With r²SCAN+rVV10, we obtain for MgTiFe4 (F-43m, cubic) (+1% [111] uniaxial strain, lateral dimensions fixed) (remark: doubtful) a density of states within about 0.2 eV of the Fermi level of 0.969 states/eV per atom, a spin polarisation near the Fermi level of -67.41 %, a largest spin moment on one atom of 2.520 μB, an orbital moment of the most magnetic element of 0.048 μB, an energy relative to the unstrained cell of 0.830 meV/atom and a uniaxial stress, positive in tension of 2.208 GPa.